Simulation summary

crystal & method & remark & result \\
\hline
a single In adatom at a B step (with a triangular microfacet) of Ir(111) & r2SCAN+rVV10 & this method missed its lab check on barriers; the program warned about an electronic state & upper-terrace diffusion barrier (hopping) 0.082 eV; migration barrier along the step bottom, by hopping 0.311 eV; activation energy for hopping down over the step edge, starting at the upper edge 0.162 eV; Ehrlich–Schwöbel barrier via hopping (saddle-point energy at the step minus that on the terrace) 0.047 eV \\
isolated Ti adatom at the A-type step (square microfacet) of Os(0001) & RPBE & the same calculation in r2SCAN+rVV10 missed its lab check on barriers & upper-terrace diffusion barrier (hopping) 0.378 eV; migration barrier along the step bottom, by hopping 0.786 eV; activation energy for hopping down over the step edge, starting at the upper edge 0.618 eV; Ehrlich–Schwöbel barrier via hopping (saddle-point energy at the step minus that on the terrace) 0.516 eV; activation energy for step descent via the exchange mechanism, starting at the upper edge 0.931 eV; Ehrlich–Schwöbel barrier via atomic exchange (saddle-point energy at the step minus that on the terrace) 0.830 eV \\
a single Rh adatom at an A step (with a square microfacet) of Hf(0001) & r2SCAN+rVV10 & this method missed its lab check on barriers; the slab's magnetism may be an artefact & upper-terrace diffusion barrier (hopping) 0.361 eV; migration barrier along the step bottom, by hopping 0.812 eV; activation energy for hopping down over the step edge, starting at the upper edge 0.900 eV; Ehrlich–Schwöbel barrier via hopping (saddle-point energy at the step minus that on the terrace) 0.371 eV; activation energy for step descent via the exchange mechanism, starting at the upper edge 0.823 eV; Ehrlich–Schwöbel barrier via atomic exchange (saddle-point energy at the step minus that on the terrace) 0.294 eV \\
isolated In adatom at a close-packed step edge of Ag(100) & RPBE & the same calculation in r2SCAN+rVV10 missed its lab check on barriers & upper-terrace diffusion barrier (hopping) 0.240 eV; migration barrier along the step bottom, by hopping 0.158 eV; activation energy for hopping down over the step edge, starting at the upper edge 0.356 eV; Ehrlich–Schwöbel barrier via hopping (saddle-point energy at the step minus that on the terrace) 0.168 eV; activation energy for step descent via the exchange mechanism, starting at the upper edge 0.292 eV; Ehrlich–Schwöbel barrier via atomic exchange (saddle-point energy at the step minus that on the terrace) 0.103 eV \\
isolated In adatom at a close-packed step edge of Rh(100) & r2SCAN+rVV10 & this method missed its lab check on barriers; the program warned about an electronic state; the slab's magnetism may be an artefact & upper-terrace diffusion barrier (hopping) 0.560 eV; migration barrier along the step bottom, by hopping 0.410 eV; activation energy for hopping down over the step edge, starting at the upper edge 0.816 eV; Ehrlich–Schwöbel barrier via hopping (saddle-point energy at the step minus that on the terrace) 0.350 eV \\
adsorbed Ta monomer at a type-B step (triangular microfacet) on Pt(111) & r2SCAN+rVV10 & this method missed its lab check on barriers; the adatom is metastable, as it's lower once it enters or rearranges the surface; the slab's magnetism may be an artefact & upper-terrace diffusion barrier (hopping) 0.170 eV; migration barrier along the step bottom, by hopping 0.608 eV; activation energy for hopping down over the step edge, starting at the upper edge 1.180 eV; Ehrlich–Schwöbel barrier via hopping (saddle-point energy at the step minus that on the terrace) 1.255 eV; activation energy for step descent via the exchange mechanism, starting at the upper edge 0.078 eV; Ehrlich–Schwöbel barrier via atomic exchange (saddle-point energy at the step minus that on the terrace) 0.152 eV \\
adsorbed Zr monomer at a type-B step (triangular microfacet) on Al(111) & r2SCAN+rVV10 & this method missed its lab check on barriers; the adatom is metastable, as it's lower once it enters or rearranges the surface & upper-terrace diffusion barrier (hopping) 0.241 eV; migration barrier along the step bottom, by hopping 0.192 eV; activation energy for hopping down over the step edge, starting at the upper edge 0.992 eV; Ehrlich–Schwöbel barrier via hopping (saddle-point energy at the step minus that on the terrace) 1.009 eV; activation energy for step descent via the exchange mechanism, starting at the upper edge 0.013 eV; Ehrlich–Schwöbel barrier via atomic exchange (saddle-point energy at the step minus that on the terrace) 0.031 eV \\
adsorbed Ru monomer at a type-B step (triangular microfacet) on Re(0001) & PBEsol & the same calculation in r2SCAN+rVV10 missed its lab check on barriers & upper-terrace diffusion barrier (hopping) 0.517 eV; migration barrier along the step bottom, by hopping 0.585 eV; activation energy for hopping down over the step edge, starting at the upper edge 0.858 eV; Ehrlich–Schwöbel barrier via hopping (saddle-point energy at the step minus that on the terrace) 0.439 eV; activation energy for step descent via the exchange mechanism, starting at the upper edge 0.694 eV; Ehrlich–Schwöbel barrier via atomic exchange (saddle-point energy at the step minus that on the terrace) 0.275 eV \\